Within ωB97M-V//ωB97X-D3(BJ), the gas-phase reaction MoCl5 + Si(OCH3)(OSiH3)3 → Mo(OSi(OSiH3)3)Cl4 + CH3Cl (second reactant: a molecular model of a methoxy group; surface modeled: silica) (remark: not checked against measurements) is found to have a Δ$_r$H(298 K) of -78.0 kJ/mol, a Gibbs free energy of the products relative to the reactants at 100 °C and 1 bar of -58.9 kJ/mol, a Gibbs free energy of the products relative to the reactants at 200 °C and 1 bar of -54.2 kJ/mol, a Gibbs free energy of the products relative to the reactants at 300 °C and 1 bar of -49.7 kJ/mol and a Gibbs free energy of the products relative to the reactants at 400 °C and 1 bar of -45.3 kJ/mol.
Within r2SCAN+rVV10, the reaction Hf(NMe2)4 → Hf(NMe2)3* + NMe2* (dissociative adsorption) on bare Mo(110) (1.12 nm² cell) (remark: not checked against measurements) is found to have a reactant adsorption energy (negative if bound) of -3.72 eV and an energy of reaction, from isolated reactants to product of -3.84 eV.
missing oxygen atom in amorphous In-Zn oxide with an In-to-Zn atomic ratio of 1:1 (162-atom model no. 3) was studied in DD-PBE0 + transition-state theory with r2SCAN prefactors (remark: a learned potential made the glass; not checked against measurements), where its log₁₀ D$_q$ (cm² s⁻¹), q = +2, at 100 °C equals -15.5, its log₁₀ D$_q$ (cm² s⁻¹), q = +2, at 200 °C equals -12.9, its log₁₀ D$_q$ (cm² s⁻¹), q = +2, at 300 °C equals -11.2 and its log₁₀ D$_q$ (cm² s⁻¹), q = +2, at 400 °C equals -10.1.
An O atom (in Cl3GaHHfO2; bonded to H and Ga; accepting an H bond from O) of the adsorbed product of the step Ga-O-H* + HfCl4 → Ga-O-HfCl3* + HCl (earlier: GaMe3 binds at O-H and loses Me as CH4, then H2O replaces the grafted group's Me with OH, releasing CH4 (twice)) on low-cristobalite SiO$_2$ (101) facet terminated by single silanols at 4.9/nm² (adsorbate coverage of 0.61 per nm²) was studied in r2SCAN ΔSCF on r2SCAN+rVV10 geometries (remark: its lab check passed, but had no case like this; the product may have lower forms), where its O 1s core ionization energy (relative to the vacuum level of the surface with no adsorbate, calibrated using one experimental peak) equals 537.86 eV, its XPS chemical shift of O 1s from the substrate component equals -0.11 eV, its initial-state part of BE(O 1s) − BE(substrate O 1s) equals -0.28 eV and its final-state component of the O 1s CLS (referenced to the substrate line) equals 0.17 eV.